DFT results

GGA-PBEsol run on PoAlGaO4 (I-4m2, No. 119) finished: lowest optical phonon at the zone centre (negative if imaginary) = 40.15 cm⁻¹
GGA-PBEsol run on magnesium dioxide (Pa-3, No. 205), -3% biaxial strain in the (001) plane finished: lowest optical phonon at the zone centre (negative if imaginary) = 207.1 cm⁻¹, mean lattice thermal conductivity at 300 K = 35.81 W/(m K), mean lattice thermal conductivity at 300 K with a single isotope of each element = 37.57 W/(m K)
r2SCAN meta-GGA run on Ba2GaNbO6 (Fm-3m, No. 225), -1.5% biaxial strain in the (111) plane finished: lowest optical phonon at the zone centre (negative if imaginary) = 130.0 cm⁻¹, mean electronic relative permittivity = 4.706, long-wavelength refractive index (mean over directions) = 2.169, birefringence (extraordinary less ordinary index) = 0.012
GGA-PBEsol run on In3AlN3As (Cm) finished: lowest optical phonon at the zone centre (negative if imaginary) = 44.61 cm⁻¹
r2SCAN meta-GGA run on vacancy-ordered double perovskite rubidium hexachlorostannate(IV), -2% uniaxial strain along [001] finished: lowest optical phonon at the zone centre (negative if imaginary) = 24.99 cm⁻¹, mean electronic relative permittivity = 2.751, long-wavelength refractive index (mean over directions) = 1.659, birefringence (extraordinary less ordinary index) = 0.000 [experiment: unstrained Rb2SnCl6 (Fm-3m): refractive index = 1.658 (at 589 nm)]
HSE06 hybrid DFT run on Rb2SBr4 (I4/mmm, No. 139) finished: lowest optical phonon at the zone centre (negative if imaginary) = 29.95 cm⁻¹
r2SCAN meta-GGA run on Ag2CuSbTe4 (I-42m, No. 121) finished: lowest optical phonon at the zone centre (negative if imaginary) = 36.93 cm⁻¹, mean lattice thermal conductivity at 300 K = 1.568 W/(m K), lattice thermal conductivity across the c axis at 300 K = 1.653 W/(m K), lattice thermal conductivity along the c axis at 300 K = 1.397 W/(m K), mean lattice thermal conductivity at 300 K with a single isotope of each element = 1.575 W/(m K)
HSE06 hybrid DFT run on In5Al2P4As3 (R3m, No. 160), +0.8% biaxial strain in the (0001) plane finished: lowest optical phonon at the zone centre (negative if imaginary) = 31.42 cm⁻¹
HSE06 hybrid DFT run on Cu7Al (Fm-3m), on the lattice of Rh7Al finished: lowest optical phonon at the zone centre (negative if imaginary) = 87.03 cm⁻¹
GGA-PBEsol run on Na2Ga2O2SSe (Pm, No. 6), -1% biaxial strain in the (001) plane finished: lowest optical phonon at the zone centre (negative if imaginary) = 71.22 cm⁻¹, mean electronic relative permittivity = 4.071, long-wavelength refractive index (mean over directions) = 2.018
DFT-LDA run on BaRuTe (P-6m2, No. 187) finished: lowest optical phonon at the zone centre (negative if imaginary) = 67.75 cm⁻¹
GGA-PBEsol run on Rb4HgSb2 (R-3m, No. 166) finished: lowest optical phonon at the zone centre (negative if imaginary) = 21.73 cm⁻¹